Simulation summary

Formula	Symmetry	System	Functional	Remark	Step formation energy per period [meV]	Step formation energy per length [meV/Å]
cobalt (Co)	P63/mmc	[0001]-oriented step edge on the (10-10) face, (3-1-20) vicinal slab, no reconstruction, step height 1 layer, terrace width 6.1 Å, short first interlayer spacing on the terrace, lowest-energy step-edge termination (PBEsol), minimum coordination number 7 at Co	PBEsol	the same calculation in r2SCAN+rVV10 missed its lab check	641	161.8